Computed values

O at the Mo(110)/Ru(0001) coincidence interface, one solute atom per 1.05 nm², matched at 15:16 surface cells, rotated by 24.7°, Ru strained by 3% and 0.9%; r2SCAN meta-GGA (remark: not checked against measurements; an idealized interface, with no sites tried inside the Ru); lowest segregation energy, referenced to an interstitial site in bulk Mo (negative values favour segregation) -1.08 eV
B at the bcc-Mo Σ17 (530)[001] symmetric tilt grain boundary, substituting on the most compressed Mo site, one solute atom per 0.87 nm²; r2SCAN meta-GGA (remark: this method missed its lab check); solute binding energy relative to an interstitial site in bulk Mo, negative if bound -1.55 eV
O at the Mo(110)/TiN(111) coincidence interface with Ti-terminated TiN, one solute atom per 0.98 nm², matched at 14:13 surface cells, rotated by 0.8°, TiN strained by 0.2% and -2.7%; r2SCAN meta-GGA (remark: not checked against measurements; an idealized interface, with no sites tried inside the TiN); lowest segregation energy, referenced to an interstitial site in bulk Mo (negative values favour segregation) -3.33 eV
H at the Mo(110)/TaN(0001) coincidence interface with Ta-terminated WC-type TaN, one solute atom per 1.05 nm², matched at 15:14 surface cells, rotated by 0.4°, TaN strained by 1.4% and -0.7%; r2SCAN meta-GGA (remark: not checked against measurements; an idealized interface, with no sites tried inside the TaN); lowest segregation energy, referenced to an interstitial site in bulk Mo (negative values favour segregation) -0.82 eV
boron at the coincidence-lattice interface between Mo(110) and the Si-terminated (111) face of cubic 3C-SiC, one solute atom per 0.84 nm², matched at 6:5 surface cells, rotated by 19.5°, SiC strained by 2.3% and 0.2%; RPBE (remark: not checked against measurements; an idealized interface, with no sites tried inside the SiC); lowest segregation energy, referenced to an interstitial site in bulk Mo (negative values favour segregation) -1.89 eV